Mn4ScTi(12-32) slab in #160 / r²SCAN / surface formation energy: 1.84 J m-2
VCo4H5 in I4/m / r²SCAN / ΔH_f: 0.04 eV per atom
K2Ba(O2)2 in I4/mmm / HSE / calculated E_g: 1.22 eV
NbO6ScTi in #113, no spin / r²SCAN / ΔH_f: -3.31 eV per atom
Cd3AsI3 in R3m, (21-31) surface / r²SCAN / surface formation energy: 0.18 J m-2
CrGe3 in #65 / r²SCAN / ΔH_f: 0.08 eV per atom
N2Ta2Zr in #166 / GGA-PBEsol / theoretical density: 12.67 g/cm^3 / signed distance to the hull of all other phases (positive above): 77 meV per atom / N(E_F): 0.41 per eV per atom
Br2Ga in #12 / r2SCAN+rVV10 / calculated E_g: 2.54 eV